## InGa₂Al₃Sb₆ [#6]
DFT (r2SCAN) results
volume: 30.2 Å³/atom

## rock-salt strontium selenide
GW (G₀W₀@PBE) results
calculated smallest direct gap: 4.104 eV
measured: smallest direct gap = 4.47 eV (NaCl structure, 2 K, at X)

## Sn3SiO8 [R-3]
rigid-ion Morse (force field) results
lowest optical phonon at the zone centre (negative if imaginary): 110.2 cm⁻¹

## CdTe [Fm-3m], on the lattice of SnTe
HSE03 results
calculated band gap: 0.00 eV
measured: unstrained CdTe (cubic, F-43m): band gap = 1.44 eV (direct)